{"formula": "SrLaPt2", "sg": "Amm2", "xc": "r2SCAN meta-GGA", "ε′(633 nm)": 6.9, "imaginary relative permittivity (2nk) at 633 nm": 15}
{"formula": "Rb2Pd3Se4", "sg": "Fddd", "xc": "r²SCAN+rVV10", "E_form [eV per atom]": -0.8}